Calculated properties

When a vanadium substitutional on La in hexagonal lanthanum sesquioxide (space group P-3m1, trigonal) (charge +1, spin 1/2, about Cs symmetry, nucleus: V with 4 O at 1.77 to 1.86 Å, part of the defect and with the most spin) is calculated with DD-PBE0 on HSE06 geometries (remark: transition-metal guests' couplings missed their lab check; the orbital term is left out, and may be large), the ⁵¹V anisotropic hyperfine coupling constant b (A∥ = A_iso + 2b) is -106 MHz.